In experiments on LiI (Fm-3m), the refractive index is 1.96 (NaCl type, single crystal, at 470 nm). With r²SCAN0, we obtain for LiI (Fm-3m) (remark: of the electrons alone, at long wavelengths) a refr. index of 1.92 and a double refraction of 0.000.
In the lab, GaS (P63/mmc) shows a refractive index of 2.715 (at 633 nm). With HSE06+D3, we obtain for beta-GaS (remark: of the electrons alone, at long wavelengths) a refr. index of 2.43 and a double refraction of 0.276.